Calculated properties

Within r2SCAN meta-GGA, BaHfAg2Sb4 in P4mm, tetragonal is found to have a D(E) averaged from about 0.2 eV below to about 0.2 eV above E_F of 0.348 states/eV per atom.

Cu2NiIn in F-43m, cubic (at a pressure of 10 GPa) was studied in DFT (PBEsol), where its D(E) averaged from about 0.2 eV below to about 0.2 eV above E_F equals 0.388 states/eV per atom and its average Fermi velocity equals 8.677 10⁵ m/s.

Sn3Sb2 in Pn-3m, cubic (constrained to the Zn3Sb2 lattice) was studied in r2SCAN meta-GGA (remark: doubtful: the k-mesh, or the interpolation on it, may be too coarse), where its D(E) averaged from about 0.2 eV below to about 0.2 eV above E_F equals 0.513 states/eV per atom.

Zr4ZnGeC2 in P-6m2, hexagonal (uniaxially strained by -1.2% along [11-20]) was studied in DFT (PBE), where its D(E) averaged from about 0.2 eV below to about 0.2 eV above E_F equals 0.559 states/eV per atom, its strain energy E_s equals 1.422 meV/atom and its σ (uniaxial, tension positive) equals -2.293 GPa.

ZrN in P6_3/mmc, hexagonal ((0001)-plane biaxial strain: -1.5%) was studied in DFT (PBEsol), where its D(E) averaged from about 0.2 eV below to about 0.2 eV above E_F equals 0.276 states/eV per atom, its strain energy E_s equals 10.08 meV/atom and its avg. in-plane stress (+ = tension) equals -9.003 GPa.

Within r2SCAN meta-GGA, WMoN2 in Pmm2, orthorhombic (biaxially strained by +3% in the (001) plane, cell otherwise fixed) is found to have a D(E) averaged from about 0.2 eV below to about 0.2 eV above E_F of 0.547 states/eV per atom and an average Fermi velocity of 5.117 10⁵ m/s.

Sn2Si3C5 in R3m, rhombohedral (constrained to the Ge2Si3C5 lattice) was studied in r²SCAN+rVV10, where its D(E) averaged from about 0.2 eV below to about 0.2 eV above E_F equals 0.149 states/eV per atom.

Within revPBE, CdNi3O4 in Pm-3m, cubic is found to have a D(E) averaged from about 0.2 eV below to about 0.2 eV above E_F of 0.208 states/eV per atom, a spin polarisation of the electronic states near the Fermi level of -69.51 % and a largest local magnetic moment (spin contribution) of 1.618 μB.

Within rev-vdW-DF2, Sn2SSeTe2 in P3m1, trigonal (constrained to the Pt2SSeTe2 lattice) is found to have a D(E) averaged from about 0.2 eV below to about 0.2 eV above E_F of 0.426 states/eV per atom.

Within rev-vdW-DF2, SnMoSe4 in P-6m2, hexagonal ((0001)-plane biaxial strain: -3%) is found to have a D(E) averaged from about 0.2 eV below to about 0.2 eV above E_F of 0.424 states/eV per atom and an avg. in-plane stress (+ = tension) of -1.907 GPa.

Sn in P63/mmc (+1.6% biaxial strain in the (11-20) plane) was studied in vdW-DF-cx, where its D(E) averaged from about 0.2 eV below to about 0.2 eV above E_F equals 0.051 states/eV per atom, its strain energy E_s equals 4.440 meV/atom and its avg. in-plane stress (+ = tension) equals 1.191 GPa.

Within DFT (PBE), W2IrCu in Pmm2, orthorhombic is found to have a D(E) averaged from about 0.2 eV below to about 0.2 eV above E_F of 0.665 states/eV per atom, an average Fermi velocity of 3.958 10⁵ m/s, a G_Hill of 109.5 GPa, a Young's modulus (Voigt–Reuss–Hill average) of 290.8 GPa, a direction-averaged Drude plasma frequency of 4.851 eV and a ρ × λ (directional average) of 9.886 10⁻¹⁶ Ω m².

Within WC, RhPt in R-3m, rhombohedral is found to have a D(E) averaged from about 0.2 eV below to about 0.2 eV above E_F of 1.676 states/eV per atom and an average Fermi velocity of 4.368 10⁵ m/s.

Within r²SCAN+rVV10, GeSi7 in R3, rhombohedral is found to have a D(E) averaged from about 0.2 eV below to about 0.2 eV above E_F of 0.065 states/eV per atom.

Within vdW-DF-cx, Sn3PbSi in R3m (on the lattice of Sn3GeSi) is found to have a D(E) averaged from about 0.2 eV below to about 0.2 eV above E_F of 0.109 states/eV per atom.

Within DFT (PBEsol), anti-ThCr2Si2-type Er2BiO2 (at a pressure of 4 GPa) (remark: doubtful) is found to have a D(E) averaged from about 0.2 eV below to about 0.2 eV above E_F of 2.663 states/eV per atom.

Hf2Nb2VC5 in R3m was studied in SCAN, where its D(E) averaged from about 0.2 eV below to about 0.2 eV above E_F equals 0.320 states/eV per atom.

Within DFT (PBEsol), Ga3P2As in P-3m1 (on the lattice of In3P2As) is found to have a D(E) averaged from about 0.2 eV below to about 0.2 eV above E_F of 0.536 states/eV per atom.

FeIr2Ni4Ge in P4/mmm, tetragonal ((100)-plane biaxial strain: -1.5%) was studied in DFT (PBE), where its D(E) averaged from about 0.2 eV below to about 0.2 eV above E_F equals 0.829 states/eV per atom, its spin polarisation of the electronic states near the Fermi level equals -17.98 %, its largest local magnetic moment (spin contribution) equals 2.837 μB, its strain energy E_s equals 7.345 meV/atom and its avg. in-plane stress (+ = tension) equals -6.340 GPa.

Ba2CuMoSe6 in I4/m, tetragonal was studied in AM05 (remark: doubtful: the average over energy may be far from the value at the Fermi level itself, and can even change the other way), where its D(E) averaged from about 0.2 eV below to about 0.2 eV above E_F equals 0.464 states/eV per atom.

Within DFT (PBE), Rh2CdGe3 in Fmm2, orthorhombic is found to have a D(E) averaged from about 0.2 eV below to about 0.2 eV above E_F of 0.459 states/eV per atom.

TaReSe4 in P-6m2, hexagonal (at a pressure of 1 GPa) was studied in optB88-vdW, where its D(E) averaged from about 0.2 eV below to about 0.2 eV above E_F equals 0.770 states/eV per atom.

Within GFN1-xTB (tight binding), NbWS4 in Cm, monoclinic (uniaxially strained by +1.6% along [001]) is found to have a D(E) averaged from about 0.2 eV below to about 0.2 eV above E_F of 0.720 states/eV per atom, a strain energy E_s of 1.779 meV/atom and a σ (uniaxial, tension positive) of 2.165 GPa.

Within DFT (PBE), W3Mo3B2P2 in Amm2, orthorhombic ((001)-plane biaxial strain: +1%) is found to have a D(E) averaged from about 0.2 eV below to about 0.2 eV above E_F of 0.549 states/eV per atom, a strain energy E_s of 3.292 meV/atom and an avg. in-plane stress (+ = tension) of 4.037 GPa.